DFT results

Q: What does r2SCAN+rVV10 give for C9H21ClF3N3Si in R3c?
A: The rigidity modulus is 6.9 GPa, the Young modulus is 17.6 GPa, the Poisson ratio is 0.28, the calculated density is 1.56 g/cm^3, the hydrostatic bulk modulus is 13.5 GPa and the Ranganathan–Ostoja-Starzewski anisotropy index is 0.79.

Q: What does DFT (r2SCAN) give for Ta3Ru4Cu in Pmmm?
A: The rigidity modulus is 96.1 GPa, the Young modulus is 257 GPa, the Poisson ratio is 0.34, the calculated density is 14 g/cm^3, the hydrostatic bulk modulus is 259 GPa and the Ranganathan–Ostoja-Starzewski anisotropy index is 0.55.

Q: What does DFT (r2SCAN) give for CaGeIrO6 in P-31c, No. 163?
A: The rigidity modulus is 57.5 GPa, the Young modulus is 149 GPa, the Poisson ratio is 0.29, the calculated density is 6.00 g/cm^3, the hydrostatic bulk modulus is 107 GPa and the Ranganathan–Ostoja-Starzewski anisotropy index is 0.86.

Task: estimate the DFT (r2SCAN) result for In8PtO8 in Fm-3m, No. 225.
Answer: rigidity modulus 48.4 GPa, Young modulus 129 GPa, Poisson ratio 0.34, calculated density 7.64 g/cm^3, hydrostatic bulk modulus 132 GPa and Ranganathan–Ostoja-Starzewski anisotropy index 1.1

Task: estimate the DFT (r2SCAN) result for FeCoP6 in C2/m.
Answer: rigidity modulus 116 GPa, Young modulus 274 GPa, Poisson ratio 0.19, calculated density 4.32 g/cm^3, hydrostatic bulk modulus 146 GPa and Ranganathan–Ostoja-Starzewski anisotropy index 0.00

Task: estimate the DFT (r2SCAN) result for Al2PdRhLa in P4/nmm, No. 129.
Answer: rigidity modulus 36.3 GPa, Young modulus 98.2 GPa, Poisson ratio 0.35, calculated density 6.94 g/cm^3, hydrostatic bulk modulus 111 GPa and Ranganathan–Ostoja-Starzewski anisotropy index 0.02

Task: estimate the DFT (r2SCAN) result for GaAgCuMg3Y3 in P-6, No. 174.
Answer: rigidity modulus 30.2 GPa, Young modulus 78.2 GPa, Poisson ratio 0.29, calculated density 4.77 g/cm^3, hydrostatic bulk modulus 63.2 GPa and Ranganathan–Ostoja-Starzewski anisotropy index 0.83

Q: What does r2SCAN+rVV10 give for C4H6N2O7SSr in P-1, No. 2?
A: The rigidity modulus is 11.7 GPa, the Young modulus is 31.2 GPa, the Poisson ratio is 0.33, the calculated density is 2.30 g/cm^3, the hydrostatic bulk modulus is 27.7 GPa and the Ranganathan–Ostoja-Starzewski anisotropy index is 4.5.